Simulation summary

With ωB97M-V//r²SCAN+rVV10, we obtain for EtI adsorbed on α-cristobalite SiO2(101) with 2.4 OSiMe3 and 2.4 OH per nm² (associative (non-dissociative) adsorption at 0.61 nm⁻²) (remark: not checked against measurements; one of several forms of this termination) an adsorbate binding energy E<sub>b</sub> (more negative = stronger binding) of -0.49 eV.
With r2SCAN, we obtain for Na substituting for Ga (NaGa) in GaInZnO<sub>4</sub> [No. 160] a number of unpaired electrons per defect of charge 0 of 0.0, a number of unpaired electrons per defect of charge -1 of 1 and a number of unpaired electrons per defect of charge -2 of 0.0.